First-principles data

bare Si0.5Ge0.5(100), with buckled dimers (p(2×2)), surface Si atom (bonded to Si and 2 Ge, and to N of the adsorbate; 0.4 Å below the adsorbate-free surface's top heavy atom) beside reacted trisilylamine (split into SiH3 (on Ge) and H6NSi2 (on Si)), coverage 0.82 per nm² by r2SCAN on r2SCAN+rVV10 geometries (remark: one random arrangement of the alloy; other products may be lower) -> ground-state Bader charge of Si 0.99 e, Bader charge on core-ionised Si, counting the hole's positive charge 0.13 e
am-HfO2 with a surface OH concentration of 6.7 per nm², Si atom (bonded to F and 3 C) of intact adsorbed SiMe3F, adsorbate coverage of 0.84 per nm² by r2SCAN on r2SCAN+rVV10 geometries (remark: one small patch, and a learned potential made the glass) -> ground-state Bader charge of Si 2.91 e, Bader charge on core-ionised Si, counting the hole's positive charge 2.11 e, adsorbate's uptake of Bader electrons in response to core ionisation (overstates the charge transfer) 0.08
a-Si2N2O terminated by NH2 (1.7 nm⁻²), OH (3.4 nm⁻²) and NH (3.4 nm⁻²), surface Si atom (bonded to O and 3 N, and to O of the adsorbate; 1.9 Å below the adsorbate-free surface's top heavy atom) beside intact adsorbed acetone, adsorbate coverage of 0.85 per nm² by r2SCAN on r2SCAN+rVV10 geometries (remark: one small patch, and a learned potential made the glass; the surface is metastable, as it has a lower form) -> ground-state Bader charge of Si 3.13 e, Bader charge on core-ionised Si, counting the hole's positive charge 3.06 e